Calculated properties

At the HSE06 ΔSCF level, a Si atom (bonded to 1 H at 1.50 Å, 1 O at 1.75 Å and 3 Si at 2.35 to 2.54 Å; bonded to the added H; 0.4 Å into the Si from the interface) at interstitial H (charge -1; 0.6 Å into the amorphous SiO2 from the interface) in a stack of SiO2-on-silicon system with (111) substrate orientation (remark: atoms' shifts narrowly missed their lab check; one small model of the interface; the frozen core made Si's shifts 12% too large in test molecules) shows a Si 2p XPS chemical shift from the mean binding energy inside the defect-free silicon of 0.07 eV.